First-principles data

With r2SCAN+rVV10, we obtain for the etch step (*O)2SiF2 + CH3F(g) → (*O)SiF3 + *OCH3 (CH3F breaking the Si-O back bond; once the site has reacted with 1 HF) on hydroxylated (101) face of α-cristobalite (SiO2) bearing 4.9 Q³ silanols per nm² (periodic slab with a lateral area of 1.63 nm²) a Si-F distance at the transition state (a bond that the reaction forms) of 1.66 Å, a O-C distance at the transition state (a bond that the reaction forms) of 2.25 Å, a fluorine–carbon separation in the transition state for the bond that breaks of 2.09 Å, a silicon–oxygen separation in the transition state for the bond that breaks of 1.78 Å and a lower bound on the magnitude of the TS imaginary frequency of 435 cm⁻¹.
With r2SCAN+rVV10, we obtain for the etch step (*Si)3Si• + SF6(g) → (*Si)3SiF + SF5(g) (the dangling bond taking F from SF6) on Si(111), with one H on each top Si atom (1.15 nm² cell) a Si-F distance at the transition state (a bond that the reaction forms) of 2.34 Å, a fluorine–sulfur separation in the transition state for the bond that breaks of 1.75 Å and a lower bound on the magnitude of the TS imaginary frequency of 436 cm⁻¹.